Crystal & Symmetry & System & Method & Remark & Result \\
\hline
a free-standing (011) film of 8 cation layers cut from polar orthorhombic (Pca21) Hf0.5Zr0.5O2 & - & polar axis c, Hf and Zr in alternate planes, with 1 × (O replaced by 2 Cl) on each face per 37 Å² cell, faces named by its polarization as cut & r²SCAN+rVV10 & not checked against measurements; the film left that phase as it relaxed, and what it became depends on the search & average bond length d$_{avg}$ in cation layer 7 counted from the face on the positive side of the polarization 2.161 Å; average bond length d$_{avg}$ in cation layer 8 counted from the face on the positive side of the polarization 2.165 Å \\
dichloro(tetramethylethylenediamine)cobalt adsorbed on bare Cu(111) & - & coverage 1.14 per nm², intact & r²SCAN+rVV10 & partly dissociated, with a bond stretched by over 18%; at best metastable, as a reacted form is lower in r2SCAN+rVV10 & adsorbate charge state from Bader charge analysis (net charge, electron gain negative) -0.37 e; Φ(with adsorbate) − Φ(without adsorbate) -1.78 eV; adsorbate spin magnetic moment from Hirshfeld partitioning (absolute value) 2.39 Bohr magnetons \\
gaseous Hf(OtBu)2 & - & name: bis(tert-butoxo)hafnium & binary-encounter-Bethe (BEB) theory on Hartree-Fock orbitals with an ωB97M-V threshold & not checked against measurements; Hartree-Fock's electronic state may differ from DFT's & total electron ionization cross section at 50 eV 26.7 Å²; total electron ionization cross section at 70 eV 28.4 Å²; total electron ionization cross section at 100 eV 27.7 Å²; total electron ionization cross section at 200 eV 22.1 Å²; total electron ionization cross section at 500 eV 13.1 Å²; total electron ionization cross section at 1000 eV 7.95 Å² \\
BH* + * → B* + H* on Mo(111), with * a surface site & - & - & rev-vdW-DF2 & this method missed its lab check & intrinsic activation energy of the surface step, from the adsorbed reactant 0.48 eV \\
amorphous In-Zn-O with In:Zn = 1:5 & - & Zn atom (bonded to 4 O; 3.45 Å from the defect) at interstitial H (charge +1; as a hydroxyl; nearest metals Zn at 2.5 Å, Zn at 2.5 Å, Zn at 2.5 Å, Zn at 2.6 Å and Zn at 2.7 Å) & HSE06 on r²SCAN geometries & such values missed their lab check; a learned potential made the glass & ⁶⁷Zn quadrupolar coupling constant C_Q -25.6 MHz \\
Ge_Si in CsCl-type RuSi(110) (Ru/Si termination, site depth 2.1 Å) & - & - & RPBE on rescaled rev-vdW-DF2 geometries & the same calculation in rev-vdW-DF2 missed its lab check on pure metals & substitution energy of Ge for Si relative to bulk Ge and bulk Si 1.07 eV; energy change on moving the impurity to this site from an equivalent site 4.2 Å below the surface 0.09 eV \\
gaseous InBr3(NCMe) & - & name: (acetonitrile)tribromoindium & ωB97M-V//ωB97X-D3(BJ) & - & Br 4p contribution to the orbital from which the electron is removed in vertical ionisation 99 %; r$_{rms}$ (ionized orbital, vertical ionization) 1.9 Å \\
Si$_2$N$_2$O & Cmc2$_1$ & pair made of hydrogen at an interstitial site and a fluorine-on-oxygen substitution, charge -2, atom: Si with 1 H at 1.56 Å, 1 F at 1.75 Å, 3 N at 1.90 to 1.97 Å and 1 Si at 2.36 Å, 1.0 Å from the defect & r²SCAN ΔSCF & such values missed their lab check; the frozen core may make Si's shifts 10 to 20% too large & Si 2p core-level shift (CLS) referenced to the ideal bulk crystal -2.66 eV; initial-state contribution to the Si 2p core-level shift relative to the perfect crystal -2.07 eV; final-state term of the Si 2p CLS (referenced to the defect-free bulk) -0.59 eV \\
Os2Al3 & I4/mmm & Os-Al divacancy & DFT-PBEsol & not checked against measurements; uses lower magnetic states in which it wasn't relaxed & complex binding energy (positive means attraction) for Al vacancy and Os vacancy 0.85 eV \\
reaction Cu(Me-amd)* + H* → Cu* + HMe-amd* on Al-terminated θ-CuAl2(001) & - & HMe-amd: N,N'-dimethylacetamidine, Me-amd: N,N'-dimethylacetamidinate & harmonic transition-state theory on RPBE//rev-vdW-DF2 & the surface itself rearranges; only an estimate, as no saddle converged & log10 of the forward reaction rate per site in s⁻¹ at unit coverages and 200 °C -2.1; log10 of the forward reaction rate per site in s⁻¹ at unit coverages and 300 °C 0.3; log10 of the forward reaction rate per site in s⁻¹ at unit coverages and 400 °C 2.1; log10 of the backward rate constant in site⁻¹ s⁻¹ at 300 °C and unit coverages 6.5 \\
one Ni atom on free-standing pristine monolayer 1H-WS2 & - & - & HSE06+rVV10 on r²SCAN+rVV10 geometries & not checked against measurements & trans-sheet penetration energy barrier measured from the as-landed position 3.84 eV \\
Cr on W's site in free-standing monolayer 2H-WS2 & - & - & DFT-HSE06 & such sites, shapes and spins missed their lab check & nearest-neighbor distance of the Cr atom (to S) in the +1 charge state 2.32 Å; Bader charge of the Cr atom in charge state +1 1.22 e; nearest-neighbor distance of the Cr atom (to S) in the 0 charge state 2.34 Å; Bader charge of the Cr atom in charge state 0 1.21 e; nearest-neighbor distance of the Cr atom (to S) in the -1 charge state 2.31 Å; Bader charge of the Cr atom in charge state -1 1.24 e \\
amorphous Al$_2$O$_3$ surface with an OH density of 7.2 nm⁻² & - & reaction AsH3 → AsH2* + H*, 1.11 nm² cell & ωB97M-V//r²SCAN+rVV10 & r2SCAN+rVV10 missed its lab check on barriers; one patch of a glass that a learned potential made; the slab has a lower form & reaction barrier from the adsorbed state 2.15 eV; E$_{TS}$ relative to the separated reactants 1.74 eV \\
monoclinic HfO$_2$ & P2$_1$/c & iron-on-hafnium substitution, net spin 4 μB at charge 0 and 5 μB at charge -1 & DFT-HSE06 & the spin is unsure; the host also self-traps holes; such energies were too low in their lab check & vertical absorption energy for exciting a valence band electron to the defect at charge 0 1.93 eV \\
Cd interstitial in a-SiO$_2$ & - & charge 0, mean over cells' lowest sites & DD-PBE0 on r²SCAN geometries & not checked against measurements; a learned potential made the glass & dissolution energy with respect to a free Cd atom 0.16 eV \\
4H-SiC & P6$_3$mc & indium-on-carbon substitution, 4H polytype, hexagonal (h) C site, charge +1, 2 unpaired electrons & DFT-PBEsol & its small supercell probably lowers the symmetry; from a small supercell, whose images affect the defect strongly; sensitive to a small gap between the defect's levels & radial force constant of the shortest In–Si pair 15.4 eV/Å²; bond-stretching force constant between indium and each of its 2nd to 4th closest silicon atoms 11.9 eV/Å² \\